First-principles data

According to PBEsol+U, tetragonal LaAgTi2O6 [P4/mmm] has a calculated E_g of 2.2 eV.